{"compound": "tetragonal GaCs2H4F", "space_group": "P4/mmm", "method": "r²SCAN+D3(BJ)", "volume per atom [Å3/atom]": 20.0}